Calculated properties

crystal; symmetry; theory; ρ × λ (worst axis) [×10⁻¹⁶ Ω m²]
LaFeNiP2; I-4m2, No. 119; r²SCAN; 28.4
Sc3Ni2Si3; Cmcm, No. 63; r²SCAN; 45.9
LaPdIn; Pnma, No. 62; r²SCAN; 31.0
Pt13Zn3; Amm2, No. 38; r²SCAN; 10.8